{"formula": "C49 zirconium disilicide", "case": "(001) surface, film thickness 3.7 Å", "xc": "r2SCAN+rVV10", "remark": "doubtful: it includes the strain energy of another functional's geometry", "surface energy per unit area [J m⁻²]": 1.82}
{"formula": "bcc indium", "case": "(110) surface, film thickness 7.9 Å", "xc": "DFT-PBEsol", "average nearest-neighbor distance [angstrom]": 3.209, "z_max − z_min of the slab's atomic positions [angstrom]": 5.244, "min. internuclear distance [angstrom]": 3.209}
{"formula": "B1 scandium nitride", "case": "(001) surface, film thickness 8.9 Å", "xc": "DFT-PBEsol", "surface energy per unit area [J m⁻²]": 1.35}
{"formula": "eta-Sn4Au", "sg": "Ccce", "case": "(110) surface, film thickness 8.7 Å", "xc": "DFT-PBEsol", "remark": "doubtful: it includes the strain energy of another functional's geometry", "surface energy per unit area [J m⁻²]": 0.53}
{"formula": "bcc iron", "case": "(001) surface, film thickness 11.2 Å", "xc": "AM05", "net spin moment [μB/atom]": 2.38}
{"formula": "In5P3Sb2", "sg": "Cm", "xc": "DFT-r2SCAN", "remark": "doubtful: the gap is so narrow that the bands may be inverted", "hole eff. mass (directional harmonic avg.) [m_0]": 0.061}
{"formula": "Ca2Ge", "sg": "Pnma", "case": "(010) surface, 9.6 Å film", "xc": "DFT-r2SCAN", "surface energy per unit area [J m⁻²]": 0.81}
{"formula": "NiCo2Ir", "sg": "Pmmm", "case": "(110) surface, film thickness 6.3 Å", "xc": "DFT-PBE", "remark": "not the ground state", "average nearest-neighbor distance [angstrom]": 2.494, "z_max − z_min of the slab's atomic positions [angstrom]": 4.188, "min. internuclear distance [angstrom]": 2.455}
{"formula": "Ga8Se5Te3", "case": "two-dimensional (2D) nanosheet", "xc": "PBEsol+D3(BJ)", "hole eff. mass (directional harmonic avg.) [m_0]": 2.363}
{"formula": "MnP-type platinum silicide", "case": "(100) surface, film thickness 13.9 Å", "xc": "MACE-MPA-0 (machine-learned potential)", "surface energy per unit area [J m⁻²]": 1.45}
{"formula": "InBi2SbTe6", "case": "neutral vacancy on the Te sublattice (site 5 of 6) in a sheet, supercell size: 20 atoms", "xc": "DFT-HSE06", "computed widest band gap in the vicinity of the Fermi level [eV]": 0.304, "computed ε(lowest unoccupied) − ε(highest occupied) [eV]": 0.304}
{"formula": "zinc sulfide (ZnS)", "sg": "P3m1", "case": "Cl atom occupying a S lattice site (site 8 of 8), 12.5% Cl-doped", "xc": "DFT-r2SCAN", "remark": "doubtful: the moment doesn't fit the electron count, so bands are partly filled on this k-mesh", "net μ_spin per cell [Bohr magnetons]": 0.510, "highest spin moment of any atom [Bohr magnetons]": 0.156}
{"formula": "ZnRhIrGe", "sg": "F-43m", "xc": "DFT-PBE", "E_f [eV per atom]": -0.33}
{"formula": "HfTiTe2Se2", "case": "sheet", "xc": "DFT-PBE", "average nearest-neighbor distance [angstrom]": 2.680, "vertical height h between the lowest and highest atoms [angstrom]": 3.720, "cell length a [angstrom]": 3.734, "b [angstrom]": 6.510, "average bond length from Se to its 3 closest atoms [angstrom]": 2.618, "average bond length from Te to its 3 closest atoms [angstrom]": 2.853}
{"formula": "ScHO2", "sg": "Cmc21", "case": "N substituting for O (3-fold site), 25% N", "xc": "DFT (LDA)", "net μ_spin per cell [Bohr magnetons]": 1, "highest spin moment of any atom [Bohr magnetons]": 0.731}
{"formula": "PdCoFe2", "sg": "P4/mmm", "case": "(110) surface, film thickness 3.9 Å", "xc": "DFT-PBE", "surface energy per unit area [J m⁻²]": 1.94}
{"formula": "Al2YGe2", "sg": "P-3m1", "case": "Bi atom occupying a Ge lattice site, substituted fraction x = 1/12", "xc": "DFT-r2SCAN", "substitution energy [eV]": 1.53}
{"formula": "yttrium chloride (YCl3)", "sg": "C2/m", "xc": "LDA (VWN)", "hole eff. mass (directional harmonic avg.) [m_0]": 1.376}
{"formula": "TiHf2C3", "sg": "Cmmm", "case": "(010) surface, film thickness 6.8 Å", "xc": "r2SCAN+rVV10", "D(E) averaged from about 0.2 eV below to about 0.2 eV above EF [states/eV per atom]": 0.199}
{"formula": "MgZnTe2", "sg": "R3m", "xc": "DFT-r2SCAN", "cell length a [angstrom]": 4.436, "unit-cell edge length c [angstrom]": 21.90, "crystallographic density Dx [g/cm3]": 4.604, "average nearest-neighbor distance [angstrom]": 2.688, "min. internuclear distance [angstrom]": 2.652}
{"formula": "rock-salt HfN", "sg": "Fm-3m", "case": "(001) surface, 6.8 Å film", "xc": "DFT-PBE", "D(E) averaged from about 0.2 eV below to about 0.2 eV above EF [states/eV per atom]": 0.320}
{"formula": "GeSi5N8", "sg": "Pm", "case": "Al atom occupying a Si lattice site (site 4 of 5), 20% Al-doped", "xc": "SCAN", "computed widest band gap in the vicinity of the Fermi level [eV]": 4.069, "computed ε(lowest unoccupied) − ε(highest occupied) [eV]": 0.000}
{"formula": "InCdScO4", "sg": "R3m", "xc": "MACE-MPA-0 (machine-learned potential)", "lowest Γ-point phonon frequency excluding acoustic modes (imaginary reported as negative) [cm-1]": 56.39}
{"formula": "2H-silver cobalt oxide", "sg": "P63/mmc", "case": "(11-20) surface, film thickness 5.7 Å", "xc": "DFT-PBEsol", "computed band gap [eV]": 0.00}
{"formula": "AlP", "case": "sheet", "xc": "HSE06@PBE", "IP [eV]": 5.85}
{"formula": "V3NbS4Se4", "case": "two-dimensional (2D) nanosheet", "xc": "RPBE", "remark": "doubtful: it includes the strain energy of another functional's geometry", "mixing enthalpy ΔH_mix with respect to VSSe and NbSSe in the same 2D structure [meV/atom]": 2.038}
{"formula": "TaNbC2", "sg": "P4/mmm", "case": "(110) surface, film thickness 4.5 Å", "xc": "DFT-PBEsol", "D(E) averaged from about 0.2 eV below to about 0.2 eV above EF [states/eV per atom]": 0.357}
{"formula": "baddeleyite-type TiO2", "sg": "P21/c", "xc": "HSEsol", "computed direct band gap [eV]": 3.821, "experiment": "TiO2 (anatase, I41/amd): smallest direct gap 3.5 eV"}
{"formula": "Ga2InPAs2", "sg": "P3m1", "case": "(11-20) surface, film thickness 6.2 Å", "xc": "DFT-PBE", "IP [eV]": 5.10}
{"formula": "Bi3SbTeSe5", "case": "two-dimensional (2D) nanosheet", "xc": "DFT-PBE", "IP [eV]": 5.65}
{"formula": "TiWSi2", "sg": "Imm2", "case": "(100) surface, film thickness 6.2 Å", "xc": "MACE-MPA-0 (machine-learned potential)", "surface energy per unit area [J m⁻²]": 2.08}
{"formula": "germanium carbide (GeC)", "sg": "Cm", "case": "Sb atom occupying a Ge lattice site (site 5 of 5), substituted fraction x = 1/15", "xc": "DFT (LDA)", "remark": "doubtful: it includes the strain energy of another functional's geometry", "substitution energy [eV]": 3.78}